| Crystal | Space group | System | Functional | Result | expt. |
|---|---|---|---|---|---|
| TiIrRhGa | I-4m2 | - | AM05 | volume 13.9 Å³ per atom | - |
| Pt | Fm-3m | +3% uniaxial strain along [001], other dimensions held | DFT (PBEsol) | resistivity from phonons at 300 K (in the basal plane) 9.365 μΩ cm; resistivity from phonons at 300 K (along c) 9.104 μΩ cm; electron-phonon coupling constant λ 0.592; electrons' mean free path at 300 K 5.140 nm | unstrained Pt (Fm-3m): resistivity = 10 μΩ cm (bulk), electron–phonon coupling constant = 0.6 (empirical, from tunnelling, Tc and specific heat); unstrained Pt (face-centered cubic, Fm-3m): resistivity = 10.6 μΩ cm |
| Nb3Ti2Mo4 | P-3m1 | - | WC | calculated band gap 0.00 eV | - |
| HfTaIr2 | Pm | - | r2SCAN+SOC | volume 17.1 Å³ per atom | - |